Q: What does r2SCAN give for the (100) surface of PdZn3 [I4/mmm] (5.5 Å film)?
A: The density of electronic states g(E) within roughly 0.2 eV on either side of the Fermi level is 0.342 states/eV per atom.

Task: estimate the r2SCAN result for Ga20AlIr6Sc3 [C2, #5].
Answer: unit-cell parameter a 5.864 angstrom, b lattice parameter 19.77 angstrom and unit cell dimension c 9.285 angstrom

Q: What does HSE06 give for Sn3Mg4Ge3O16 [P3m1, #156]?
A: The calculated widest band gap in the vicinity of the Fermi level is 4.206 eV and the calculated energy separation between the highest filled and lowest empty states is 4.206 eV.

Q: What does r2SCAN give for Sc_Hf in Ti3Hf2Si4 [P2_1/c, #14] (1 of 8 replaced)?
A: The unit-cell parameter a is 6.789 angstrom, the b lattice parameter is 6.785 angstrom, the unit cell dimension c is 6.599 angstrom, the mean dopant–neighbour distance over the 7 closest atoms is 2.815 angstrom and the change in cell volume per atom is 0.376 %.